Nb6PbTe (P4/nmm) was studied in a learned potential, on a structure that the potential relaxed and DFT didn't, where its volume by a learned potential, on a structure that it relaxed and DFT didn't equals 19.71 Å³ per atom, its formation energy by a learned potential, on a structure that it relaxed and DFT didn't equals -0.104 eV per atom and its energy above rivals by a learned potential, on a structure that it relaxed and DFT didn't equals 36 meV per atom.
Within r²SCAN, the triclinic YAc3Be4O10 (112) surface (No. 1) is found to have a surface energy of 1.25 J/m2.
orthorhombic MoO3 (No. 40) was studied in r²SCAN, where its highest vibration at Γ, without the longitudinal shift equals 1000 cm⁻¹, its strongest Raman line between 120 and 400 cm⁻¹ equals 200 cm⁻¹, its scattering efficiency of the strongest Raman line between 120 and 400 cm⁻¹ equals 344.2 10⁻⁹ per cm and steradian, its share of the strongest Raman line between 120 and 400 cm⁻¹ in the spectrum's area equals 15 % and its scattering efficiency of all the Raman lines between 120 and 400 cm⁻¹, longitudinal ones aside equals 874.5 10⁻⁹ per cm and steradian. As measured, MoO3 (Pnma) has a highest zone-centre phonon of 1004 cm⁻¹ (298 K, b_u Mo-O stretch, infrared).
Within r²SCANh, orthorhombic Cs2FeO4 (No. 62) (remark: the magnetic order is undecided) is found to have a largest atomic moment of 1.37 μB, a magnetisation of 0.00 T and a lead of parallel spins over the best other order of 0.0 meV per magnetic atom.
Within PBEsol, the orthorhombic Ni3ZnAlGe5 (001) surface (No. 71) (spin-unpolarized) is found to have a work function of 4.34 eV.
Sr3PbSeS3 (P4/nmm) was studied in G0W0 with spin-orbit coupling, where its calculated band gap equals 1.28 eV.
rhombohedral Ac2AsI2 (No. 166) was studied in LDA, where its calculated band gap equals 0.00 eV.
Au4Al3 (I4/mmm) was studied in r²SCAN, where its bulk modulus equals 129 GPa.
NaNi2O4 (P21/m) (temperature: 300) was studied in Boltzmann equation in PET-OMat, on a structure that the potential relaxed and DFT didn't, where its share of the lattice thermal conductivity that is tunnelling between modes at 300 K by the Boltzmann equation in a learned potential equals 4.20 %, its share of the heat-carrying phonons' scattering that is by four-phonon collisions at 300 K by the Boltzmann equation in a learned potential equals 7.7 %, its free path beyond which half of the heat is carried at 300 K by the Boltzmann equation in a learned potential equals 12.8 nm, its lattice thermal conductivity along a at 300 K by the Boltzmann equation in a learned potential equals 10.75 W/(m K), its lattice thermal conductivity along b at 300 K by the Boltzmann equation in a learned potential equals 15.81 W/(m K) and its lattice thermal conductivity along c at 300 K by the Boltzmann equation in a learned potential equals 3.14 W/(m K).
orthorhombic Rb2PbO3 (No. 36) (carriers: electrons) was studied in a model fitted to full electron-phonon transport (PBEsol, on bands fitted to HSE06's), where its best power factor with electrons, as a mean over directions, by a model fitted to full matrix elements equals 1.7 μW/(cm K²).
Within r²SCAN+rVV10, rhombohedral AlGe8Sb (No. 160) is found to have a shear modulus of 47 GPa and a Young's modulus of 114 GPa.
rhombohedral AuScO2 (No. 166) was studied in HSE06, where its calculated least direct gap equals 2.95 eV and its calculated band gap with spin-orbit coupling equals 2.70 eV.
Within r²SCAN, rhombohedral CaHf(BO3)2 (No. 148) is found to have a volume of 11.2 Å³/atom.
Within r²SCAN+rVV10, the monoclinic LaInBiSb (110) surface (No. 11) is found to have a surface energy of 0.76 J/m2.
trigonal SmAl2C2 (No. 164) was studied in r²SCAN, for the best-conducting or the mean polarisation (remark: above a zero of ε1 at 1.91 eV that is too damped to count), where its energy of the lowest plasmon for the best-conducting or the mean polarisation equals 17.64 eV.
Within r²SCAN, cubic Nb6InSb (No. 200) is found to have a volume of 18.6 Å³/atom.
trigonal Na3CaB6C6 (No. 149) was studied in r²SCAN, where its shear modulus equals 83 GPa and its Young's modulus equals 206 GPa.
Within r²SCAN, tetragonal ScV4C4H (No. 87) is found to have a shear modulus of 157 GPa and a Young's modulus of 382 GPa.
Within r²SCAN, orthorhombic HfZrAl5Si (No. 51) is found to have a shear modulus of 81 GPa and a Young's modulus of 195 GPa.
orthorhombic RbLi2I3 (No. 44) was studied in r²SCAN+rVV10, where its bulk modulus equals 12 GPa.
Within r²SCAN, tetragonal Ra8Hg4Sn3Bi (No. 123) is found to have a spread of the superconducting gap over the Fermi surface in r2SCAN of 190 %, a coherence length without defects in r2SCAN of 548 nm, a London penetration depth without defects in r2SCAN of 104 nm, a product of λ and the phonons' mean square energy of 16 meV² and a logarithmic mean energy of the phonons that couple in r2SCAN of 3.5 meV.
triclinic Sm2Zr3O9 (No. 2) was studied in r²SCAN, where its static dielectric constant equals 32.6.
Within vdW-DF-cx, orthorhombic Ga2Se3 (No. 44) is found to have a net magnetic moment of 0.00 μB/atom.
Within r²SCAN, HgMo6S8 Chevrel phase is found to have a bulk modulus of 70 GPa.
monoclinic Ba3LaO4 (No. 12) was studied in r²SCAN, where its bulk modulus equals 84 GPa.
Within r²SCAN, hexagonal Zr3Nb2Ge3 (No. 193) is found to have a shear modulus of 71.9 GPa and a Young's modulus of 186 GPa.
Within HSE06, γ′-V2O5 (temperature: 300) is found to have a lattice thermal conductivity along c at 300 K by the Boltzmann equation in HSE06 of 1.12 W/(m K). When V2O5 (Pmmn) is measured, the thermal conductivity is 4.4 W/(m K) (298 K).
Within r²SCAN, monoclinic InSi2P (No. 4) is found to have an electronic permittivity of 12.26.
tetragonal Ni4Be8Ge (No. 87) was studied in r²SCAN, where its density equals 5.38 g/cm³, its energy above competing phases equals 68 meV/atom, its cohesive energy equals 4.33 eV/atom and its states at Fermi level equals 0.21 per eV per atom.
Within r²SCAN+rVV10, rhombohedral Na3TaSeS3 (No. 161) is found to have a density of 3.76 g/cm³, an energy above competing phases of 15 meV/atom and a cohesive energy of 4.24 eV/atom.
Cr2Nb8Mo4O7 (P4/mmm) was studied in r²SCAN, where its volume equals 13.1 Å³/atom.
orthorhombic PrRh2SbN (No. 63) was studied in r²SCAN, where its width of the hyperbolic range of photon energy equals 0.00 eV, its chroma C* equals 4, its lightness L* equals 76, its redness a* equals 0.00, its yellowness b* equals 4 and its least plasma energy over polarisations equals 2.76 eV.